HSE06 on r2SCAN+rVV10 geometries predicts that Pca2₁ HfO$_{2}$ with 6.25% Ta on cation sites and 3.12% N on anion sites (zero stress, single Hf$_{30}$Ta$_{2}$O$_{62}$N$_{2}$ SQS cell, homogeneous polarization switching with polar and spacer layers interchanged) (remark: not checked against measurements; may be too low, as this method's own top may lie elsewhere) has an energy barrier for polarization reversal of 41.9 meV per formula unit.
GGA-PBEsol predicts that polar orthorhombic (Pca21) Hf$_{0.5}$Zr$_{0.5}$O$_{2}$ with In on 12.5% of the cation sites and compensating vacancies on 3.12% of the O sites (zero pressure, single Hf$_{14}$Zr$_{14}$In$_{4}$O$_{62}$ SQS realization, uniform (no nucleation or domain walls) switching via Pbcm with through-plane O displacement past the cations) (remark: not checked against measurements) has an energy barrier for polarization reversal of 172.0 meV per formula unit, an energy of the polarization-reversed state with respect to the starting state, for a fixed dopant arrangement of 19.4 meV per formula unit and a half of the polarisation reversal 2P_s along the c-axis of 71.0 μC cm⁻².
GGA-PBEsol predicts that wurtzite AlN:Sc with 16.7% cation substitution and Sc columns running along the c axis (free of stress, Al$_{40}$Sc$_{8}$N$_{48}$ per cell, coherent 180° polarization switching through the hexagonal layered form) (remark: not checked against measurements) has an energy barrier for polarization reversal of 129.6 meV per formula unit and an energy of the polarization-reversed state with respect to the starting state, for a fixed dopant arrangement of 0.0 meV per formula unit.
r2SCAN+rVV10 gives ZnO (wurtzite), Mg content 33.3% of cation sites ((0001) epitaxial film, biaxial strain of -3%, alloy modelled by one Zn$_{32}$Mg$_{16}$O$_{48}$ SQS, spatially uniform P reversal passing through hexagonal BN-like layers) (remark: not checked against measurements) an energy barrier for polarization reversal of 362.6 meV per formula unit and an energy of the polarization-reversed state with respect to the starting state, for a fixed dopant arrangement of -0.1 meV per formula unit.